Computed values

Within SevenNet-l3i5 (machine-learned potential), Mn₂PdIn (#216) is found to have a min. optical phonon freq. at Γ (imag. as negative) of 140.4 cm^-1. Pt5Al (P4/mmm) was studied in PET-OMat-S (machine-learned potential), where its min. optical phonon freq. at Γ (imag. as negative) equals 50.60 cm^-1. CsLiO2 (C2/c) was studied in SevenNet-l3i5 (machine-learned potential) (remark: doubtful: it relaxed to a cell whose proportions differ from the given one's by over 8%), where its min. optical phonon freq. at Γ (imag. as negative) equals 31.61 cm^-1. BaSrIn₂P₂ (#164) was studied in MACE-MPA-0 (machine-learned potential), where its min. optical phonon freq. at Γ (imag. as negative) equals 48.00 cm^-1. Within PET-OMAD-S+D3(BJ) (machine-learned potential), Cu4Cl2IBr (I-4) is found to have a min. optical phonon freq. at Γ (imag. as negative) of 40.51 cm^-1. WFe₂Zn (#123) was studied in PET-OMat-S (machine-learned potential) (remark: doubtful: it relaxed to a cell whose proportions differ from the given one's by over 8%), where its min. optical phonon freq. at Γ (imag. as negative) equals 94.56 cm^-1. Ga₅P₄Sb (#160) was studied in PET-OMat-S (machine-learned potential), where its min. optical phonon freq. at Γ (imag. as negative) equals 42.84 cm^-1. YIr2Zn3 (P6/mmm) was studied in PBEsol, where its min. optical phonon freq. at Γ (imag. as negative) equals 69.00 cm^-1. Within PET-MAD-S 1.6 (machine-learned potential), Sr₅PbS₆ (#162) is found to have a min. optical phonon freq. at Γ (imag. as negative) of 44.78 cm^-1. CsNaZn3O4 (Cm) was studied in MACE-MPA-0 (machine-learned potential), where its min. optical phonon freq. at Γ (imag. as negative) equals 71.53 cm^-1. C20H14F4O4 (P-1) (at 0.5 GPa) was studied in HSE06+D3(BJ), where its min. optical phonon freq. at Γ (imag. as negative) equals 33.79 cm^-1. Ga2TeSe (P-3m1) was studied in PET-OMAD-S+D3(BJ) (machine-learned potential), where its min. optical phonon freq. at Γ (imag. as negative) equals 23.80 cm^-1. Within r2SCAN+D3(BJ), C7H3IN4 (P21) (at 4.5 GPa) is found to have a min. optical phonon freq. at Γ (imag. as negative) of 44.09 cm^-1. Within MACE-MPA-0 (machine-learned potential), TiSi (#65) is found to have a min. optical phonon freq. at Γ (imag. as negative) of 147.7 cm^-1. UAs (P63/mmc) (started as NiAs type) was studied in r2SCAN (remark: doubtful: the cell isn't fully relaxed), where its min. optical phonon freq. at Γ (imag. as negative) equals 76.83 cm^-1. Pd₈CuNiIn₆ (#139) was studied in SevenNet-l3i5 (machine-learned potential), where its min. optical phonon freq. at Γ (imag. as negative) equals 17.22 cm^-1.